First-principles data

Ni₃PtSi₄ [Pm], [100], [010] shear strain component = +6.75%; DFT-PBE; average nearest-neighbour interatomic distance 2.305 Å; d_min(Si–first shell) 2.260 Å; longest center-to-vertex distance in the Si coordination polyhedron 2.840 Å
CoSe [P63/mmc]; optB88-vdW; electronic DOS in a window of about ±0.2 eV centered on the Fermi energy 0.993 states/eV per atom; mean Fermi velocity ⟨vF⟩ 3.061 10⁵ m/s
SnGeSe₂ [Pmc2₁], uniaxially strained by -4.5% along [100], zero transverse strain; DFT (LDA); energy relative to the unstrained structure 15.09 meV atom⁻¹; applied uniaxial stress (σ > 0 for tension) -4.504 GPa
InAl₃O₆ [Cm], under biaxial strain of +1% in the (001) plane; SevenNet-0 (machine-learned potential); volume 11 Å³/atom